Computed values

crystal; system; functional; remark; result
Si(111), with one H on each top Si atom, after adsorbing 0.9 HCl per nm²; 1.15 nm² cell; r2SCAN+rVV10; "a rebuilt layer, which a real surface needn't reach; this method missed its lab check on level shifts"; "Ev of the slab relative to E_vac -5.26 eV; LUMO energy of the slab with respect to the vacuum level -3.91 eV"
tricarbonyl(1,3-cyclohexadiene)ruthenium adsorbed on Ru(0001), with a quarter layer of O in hcp hollows (2×2); coverage 0.99 per nm², intact; vdW-DF2; not checked against measurements; energy of adsorption, negative when adsorption is favorable -0.82 eV
alpha-quartz silica; B–Ge defect pair (B_Si–Ge_Si), charge +1, spin 1, about C1 symmetry, nucleus: O with 1 B at 1.43 Å and 1 Ge at 1.79 Å, 2.49 Å from the atom with the most spin; r2SCAN on HSE06 geometries; HSE06, which gave the structure, may spread the hole too far; "¹⁷O NQCC 6.54 MHz; net spin within the atom's Voronoi cell 0.410 electrons"
amorphous InGaZnO₄ with one O atom replaced by N; at an O site originally bonded to Ga at 1.89 Å, Ga at 1.89 Å, In at 2.20 Å; r2SCAN; "a learned potential made the glass; not checked against measurements, and a related check on crystals missed; a single hole may be bound too weakly; one site in one model"; U_eff 0.20 eV